DFT results

Compound, Case, Method, Remark, Result
0.50 ML O/W(110) in the (2×1) phase (3-fold hollow sites), "MoO2Cl2 adsorbed, 1.13 nm² cell", r2SCAN+rVV10, a bond of the adsorbed molecule is much longer than in the gas, "change in the cell's dipole moment on adsorption (positive if its positive end points outward) -0.43 e Å; change in work function on adsorption 0.65 eV; zero-point correction to the adsorption energy 0.02 eV; harmonic entropy of adsorption (250 °C, 1 bar) -206 J/(mol K)"
amorphous SiO2 with 4.1 OH per nm², "reaction O-[C3H9Si]* + Ir(MeCp)(chd) → O-Ir(chd)* + [C3H9Si]MeCp (Ir(MeCp)(chd) = (1,3-cyclohexadiene)(methylcyclopentadienyl)iridium) at a full inhibitor layer of (dimethylamino)trimethylsilane (bound by SiMe3(NMe2) + H* → SiC3H9* + C2H7N; 2.8 per nm²), 1.45 nm² cell, gas at 10 Pa", transition-state theory on rev-vdW-DF2//r2SCAN+rVV10, "not checked against measurements; from a constrained structure, not a true saddle; one patch of a glass that a learned potential made; the final products' energy is unknown; the slab has a lower form; with estimated vibrations", "log10 of the net rate per site in s⁻¹, ignoring competing reactions (150 °C) -49.2; log10 of the net rate per site in s⁻¹, ignoring competing reactions (250 °C) -40.1; log10 of the net rate per site in s⁻¹, ignoring competing reactions (350 °C) -33.9"